Computed values

adsorption structure of Mo(CO)6 on bare, non-hydroxylated α-MoO3(010), coverage 0.77 per nm², intact by r2SCAN+rVV10 => net Bader charge on the adsorbate 0.02 e, vacuum level shift on adsorption -0.22 eV
amorphous In-Ga-Zn-O (In:Ga:Zn = 3:1:1), In atom (bonded to 5 O; 3.61 Å from the defect) at an O vacancy holding one H (charge +1; as H on metal; the missing O was bonded to 2 In, 1 Ga and 1 Zn; nearest metals Ga at 1.9 Å, In at 2.4 Å, In at 2.5 Å, Zn at 2.6 Å and In at 3.4 Å) by DFT (r2SCAN) (remark: not checked against measurements; a learned potential made the glass; without the cell's charged background, about 0.2 eV higher per unit of positive charge; with the core hole its sign may differ) => initial-state In 1s binding-energy shift (relative to its element's mean in the defect-free film) 0.17 eV, initial-state In 1s binding-energy shift (relative to the same atom without the defect) -0.02 eV
interstitial Rh in a-SiN:H with 20 at.% H, charge 0, mean over cells by DFT (r2SCAN) (remark: the glass is a bond-switching model; the guest binds to a flaw of the glass in some cells) => Bader charge of Rh (at the start of migration) -0.33 e, net spin moment (at the start of migration) 1 μB, distance from Rh to its nearest atom (at the start of migration) 1.78 Å, strain energy of the glass (at the start of migration) 3.09 eV
the reaction Mo((CH3)3CNH)(NH2)* → Mo((CH3)3CNH2)(NH)* on Mo/N-terminated β-Mo2N(001) by harmonic transition-state theory on RPBE//rev-vdW-DF2 (remark: the program warned about an electronic state) => log10 of the forward rate constant in s⁻¹ (200 °C) -3.3, log10 of the forward rate constant in s⁻¹ (300 °C) -0.3, log10 of the forward rate constant in s⁻¹ (400 °C) 1.8
interstitial H in a W(110)/m-HfO2(010)/W(110) stack, 2.0 Å from the electrode's outer plane at interface 1, 9.4×10¹³ per cm² by hybrid DFT (HSE06) (remark: one site in one model; only its sign was checked against measurements) => shift of the electron barrier (positive if the effective work function rises) 0.01 eV
reaction of Zr(OH)3(OZr(OH)3) with H3PO4 in water to give Zr(OH)3(OP(O)(OH)2) and Zr(OH)4, undissociated molecules at 1 mol/L in pure water, no explicit solvent by PBE0-D3(BJ)/SMD//B3LYP-D4 (remark: checked against only a few measurements) => Gibbs energy of reaction at 25 °C -18.8 kJ/mol
Er-substituted AlN in the rocksalt structure (Er cation-site fraction 41.7%), stress-free, one quasi-random Al28Er20N48 cell by DFT-LDA (remark: not checked against measurements) => lattice constant a 4.441 Å
amorphous WO3 with 4.1 OH per nm² (a model of tungsten's native oxide), reaction Ru(dmbd)(CO)3 → C9H9O3Ru* + H* (by C-H scission; Ru(dmbd)(CO)3 = tricarbonyl(2,3-dimethylbutadiene)ruthenium), 1.46 nm² cell by rev-vdW-DF2//r2SCAN+rVV10 (remark: not checked against measurements; one patch of a glass that a learned potential made) => reaction energy (from the separated reactants to the adsorbed products) 0.82 eV
clean (110)-oriented RuAl surface, Cl atom (in ClSi; bonded to Si) of reacted SiCl2 (split into ClSi (on Al and Ru) and Cl (on Al and Ru)), coverage 1.00 per nm² by PBEsol ΔSCF on r2SCAN+rVV10 geometries (remark: not checked against measurements; other products may be lower) => core-level Cl 2p3/2 binding-energy shift (relative to Cl bonded to Si in gaseous SiCl2, after adding the adsorbate-free surface's work function) -2.35 eV
a free-standing (100) film of 8 cation layers cut from tetragonal (P42/nmc) ZrO2, indexed on a 3.6 × 3.6 × 5.2 Å cell, in-plane lattice relaxed, with areas as cut, bare by r2SCAN+rVV10 (remark: not checked against measurements) => energy of the crystal that it was cut from relative to the bulk monoclinic (P21/c) phase 60.9 meV per cation
Ag adatom on free-standing 1H-MoS2 monolayer with a θ = 21.8° 5-7 tilt GB featuring S-S bonds by rev-vdW-DF2 on r2SCAN+rVV10 geometries (remark: not checked against measurements; the path didn't fully converge; assumes that the spin changes freely) => barrier to pass through the sheet from where it lands 0.86 eV
wurtzite-structure AlN with 8.33% of its cation sites occupied by Gd, (0001) film at +2% biaxial strain, one quasi-random Al44Gd4N48 cell, uniform polarization reversal through the layered hexagonal structure by r2SCAN+rVV10 (remark: this method missed its lab check; real films switch at far lower fields) => intrinsic coercive field from the path's steepest slope (forward) 27.8 MV/cm, intrinsic coercive field from the path's steepest slope (backward) 27.7 MV/cm
neutral Al atom interacting with a neutral P atom in vacuum, lowest electronic state found, spin-unrestricted by scalar-relativistic LDA (remark: unlike r2SCAN's) => net number of unpaired spins (0.125 Å apart) 2, net number of unpaired spins (0.4 Å apart) 2
SiH4 adsorbed on Cu(100), with half a layer of Cl in fourfold hollows (c(2×2)), coverage 0.99 per nm², intact by r2SCAN+rVV10 => net Bader charge on the adsorbate 0.00 e, work function change on adsorption 0.01 eV
hexagonal Ru (elemental ruthenium) [P6_3/mmc], unsupported (10-10) film with a thickness of 1.41 nm, made, 12 atomic layers, both faces Ru-terminated and cut 0.78 Å above the next layer, 300 K, current along [0001] by DFT (r2SCAN) (remark: not checked against measurements; magnetic here, unlike the bulk, perhaps spuriously; functionals differ widely on its moments) => ballistic conductance per width 19.6 G₀/nm, ballistic conductance per cross-sectional area 1.08 ×10¹⁵ S/m², ratio to the bulk's ballistic conductance per area 0.641, ratio to the bulk's conductivity (at the same constant relaxation time) 0.383, share of the ballistic conductance in the majority spin channel 56 %
α-quartz silicon(IV) oxide [P3_221], Pb_Si defect by hybrid DFT (HSE06) => highest stable charge 1 e, lowest stable charge -2 e